Computed values

## diamond-cubic Ge, point defect Hᵢ, at the measured lattice, charge -1, C3v symmetry, local vibrational mode: the 2nd highest of 2, a bend or wag of H across its bond to Ge, 2-fold degenerate
GGA-PBEsol results
remark: the cell may be too small
ω_harm (64-site cell, 1 k-point): 697 1/cm

## corundum (Al₂O₃), N(O)-Hᵢ associate, charge +1, C1 symmetry, local vibrational mode: the highest of 2, mainly a stretch of N-H
RPBE at r2SCAN's lattice results
harmonic wavenumber ν̃: 3220 1/cm